DFT results

## D0a MoNi₃, with lattice parameters ordered a < b
r2SCAN + SOC results
remark: not checked against measurements
λ: 0.322
λ_tr along the a axis: 0.343
λ_tr (∥ b): 0.312
transport electron-phonon coupling strength λ_tr for current along c: 0.338
logarithmically averaged phonon energy ħω_log: 21.8 meV

## the reaction SiBrCl3* → SiCl3* + Br* on Si-terminated NbSi2(10-12)
r2SCAN+rVV10//rev-vdW-DF2 results
remark: the same calculation in rev-vdW-DF2 missed its lab check
forward activation barrier from the adsorbed reactant: 0.43 eV
E_TS relative to the gas-phase reactant: -0.01 eV

## silylation channel of the gas-phase SiH₂Cl₂ + Si₂H₆ reaction leading to SiH₃SiHCl₂ + SiH₄
r2SCAN-D4//ωB97X-D3(BJ) results
remark: not checked against measurements
298 K reaction enthalpy: 1.0 kJ/mol

## polar orthorhombic HfO₂ with Ce substituting for 6.25% of the cations, (111) film, -3% biaxial strain, Hf₃₀Ce₂O₆₄ SQS cell, homogeneous polarization switching via Pbcm with O crossing the cation planes
HSE06 on r2SCAN+rVV10 geometries results
remark: not checked against measurements
transition-state energy for polarization switching, relative to the initial polar state: 158.1 meV per formula unit

## gaseous NiF2
PBE0-D3(BJ) results
dipole moment: 0.00 D
E(HOMO): -9.65 eV
calculated H-L gap: 5.54 eV
zero-point vibrational energy (ZPVE): 10.2 kJ/mol
S°_298: 263 J/(mol K)
harmonic wavenumber of the most intense infrared absorption: 821 cm⁻¹

## gaseous InMeI2, name: diiodo(methyl)indium
CCSD(T)//ωB97X-D3(BJ) results
remark: not checked against measurements; probably a little low, as the bonds to iodine come out too short
vertical electron affinity (VEA): 0.37 eV
anion vertical electron detachment energy (VEDE): 2.52 eV

## gas-phase reaction SnH3(SiMe3) → SnH3 + SiMe3
a collision-limit estimate on ωB97M-V//PBE0-D3(BJ) results
remark: not checked against measurements
log10 of an upper bound on the high-pressure rate constant in s⁻¹ at 200 °C: -13.6
log10 of an upper bound on the high-pressure rate constant in s⁻¹ at 300 °C: -8.1
log10 of an upper bound on the high-pressure rate constant in s⁻¹ at 400 °C: -4.2

## monoclinic hafnium dioxide in P2₁/c, H_O center, O_3c site, charge state q = +1
DFT-HSE06 results
nearest-neighbor H–Hf distance: 2.09 Å
spring constant for stretching between hydrogen and the closest hafnium atom: 1.4 eV/Å²
separation of hydrogen from its 2nd nearest neighbouring hafnium atom: 2.16 Å
radial H–Hf force constant k_r (2nd closest neighbouring Hf atom): 0.0 eV/Å²
d(H–Hf) for the 3rd nearest Hf atom: 2.18 Å
H–Hf bond-stretching force constant k (3rd closest Hf atom): 0.1 eV/Å²

## reaction HCl* → Cl* + H* on Co/Si-terminated CoSi(100) precovered with 8.5 Cl per nm², simulation cell of 1.17 nm² in the surface plane
rev-vdW-DF2 results
remark: this method missed its lab check on clean surfaces' barriers; the surface itself rearranges
forward activation barrier from the adsorbed reactant: 0.81 eV
E_TS relative to the gas-phase reactant: 0.59 eV

## In + Cs system (two neutral atoms in free space), collision treated classically, repulsive wall only, lowest state found, as a function of relative translational energy
scalar-relativistic Hartree-Fock results
remark: not checked against measurements
transport cross section at 100 eV: 6.04 Å²
transport cross section at 300 eV: 3.77 Å²
transport cross section at 1000 eV: 2.13 Å²
transport cross section at 3000 eV: 1.14 Å²

## gas-phase reaction BiH2(tBu) → BiH2 + tBu
PBE0-D3(BJ) results
Bi-C internuclear distance to the outgoing ligand in the undissociated reactant: 2.294 Å
total bond order to the leaving ligand (Wiberg-Mayer analysis): 0.89
relaxed force constant of the cleaved bond, before cleavage: 153 N/m
sum of Bader atomic charges over the leaving ligand in the reactant: -0.23 e
unrelaxed electronic dissociation energy: 211 kJ/mol

## gas-phase ligand-exchange reaction NbI₅ + Si₂H₆ → NbHI₄ + SiH₃SiH₂I
ωB97X-D3(BJ) results
d(Nb-I) for the reacting bond of reactant 1: 2.60 Å
Mayer bond order (MBO) of the reactive Nb–I bond in the first reactant: 1.27
Hirshfeld partial charge on the Nb atom of the first reactant: 0.46 e
Si–H bond length (reacting bond, second reactant): 1.49 Å
BO_Mayer(Si–H) of the reacting bond in reactant 2: 0.95
Hirshfeld stockholder charge on the Si atom where the second reactant reacts: 0.2 e

## monoclinic gallia, Fe_Ga center, charge-neutral, spin S = 5/2, on the Ga(oct) sublattice
DFT-PBEsol results
on-site force constant of Fe along the softest direction: 11.5 eV/Å²
Fe self-force constant in the principal direction of intermediate stiffness: 15.7 eV/Å²
largest eigenvalue of the on-site force-constant matrix of Fe: 17.5 eV/Å²

## aqueous oxidation of the Si-Si bond of SiH2(OH)-Si(SiH3)(GeH3)2 (a cluster model of SiGe) by peracetic acid, 1 M etchant, +3 explicit H2O, multi-step oxidation
ωB97M-V/SMD//B3LYP-D4 results
remark: this method missed its lab check
contribution of the gas-phase electronic energy to Δ‡G at T = 25 °C: 2.1 kJ/mol
implicit-solvent correction to the activation free energy at 25 °C: 6.8 kJ/mol
zero-point component ΔE_ZPE of the Gibbs activation energy at 25 °C: 7.4 kJ/mol
ΔH_therm contribution to ΔG‡(25 °C): -4.1 kJ/mol
entropic contribution (−TΔS‡) to the Gibbs free energy of activation at 25 °C: 67.2 kJ/mol

## boron nitride in F4̄3m, Hᵢ-V_N associate, ground-state configuration in each charge state
DFT-HSE06 results
remark: not checked against measurements
ΔE^f (q = +1, E_F = E_v, hydrostatic, ΔV/V_0 = -1.5%): 80 meV
ΔE^f (q = +1, E_F = E_v, hydrostatic, ΔV/V_0 = +1.5%): -87 meV
formation energy relative to the unstrained crystal at +2% biaxial strain in the (001) plane, most stable orientation, defect charge +1, Fermi energy at the valence band edge: -70 meV
change in defect formation energy at -1% strain under uniaxial stress along [110] for charge state +1, most favorable orientation, Fermi level at the VBM: 46 meV
change in defect formation energy at +1% strain under uniaxial stress along [110] for charge state +1, most favorable orientation, Fermi level at the VBM: -44 meV

## sixfold-coordinated site on GaF₃(011̄2), reaction Ga* + F* + HCl(g) → GaCl* + HF(g) at a top Ga atom (originally bonded to 6 F), lateral cell area of 2.01 nm²
ωB97M-V//r2SCAN+rVV10 results
remark: not checked against measurements
energy change on ligand uptake: -0.26 eV